Computed values

| compound | symmetry | case | observed | functional | remark | result |
|---|---|---|---|---|---|---|
| YCoGe2 | Cmcm, #63 | (100)-oriented surface, 4.1 Å film | - | DFT (r2SCAN) | - | γ_surf 1.26 J/m² |
| Hf3ZrS2Se6 | P1, #1 | neutral Se vacancy (VSe) (site 4 of 4), 36-atom cell, from the pure elements | - | TM | doubtful: it includes the strain energy of another functional's geometry | E_form 3.17 eV |
| PdZrAs2 | P4/nmm, #129 | - | - | hybrid DFT (HSE06) | - | theoretical VBM–CBM gap 0.00 eV |
| YCu2O4 | C2/c, #15 | Cd at the Cu position (CdCu), 1 in 8 | - | DFT-PBEsol | doubtful: it relaxed to a cell whose proportions differ from the given one's by over 8% | density of states within about 0.4 eV of the Fermi energy 0.330 states/eV per atom; spin polarization around the Fermi energy 21.26 %; total spin moment per cell 2.671 μB; maximum atom-resolved spin moment 0.355 μB |
| Cu4C4N4Se3S | Cm | - | - | hybrid DFT (HSE06) | - | atomic volume 19.8 A^3/atom |
| Pb7F12Cl2 | P-6 | neutral F vacancy (1-fold site), 42-atom cell | - | hybrid DFT (HSE06) | - | maximum atomic displacement in the host lattice 0.465 Å |
| V5InBC | Imm2, #44 | - | - | r²SCAN+D3(BJ) | - | E_f -0.31 eV per atom |
| AlSb | Cm, #8 | (010)-oriented surface, 4.8 Å film | AlSb (zincblende, F-43m): work function 4.86 eV | WC | - | WF 3.72 eV |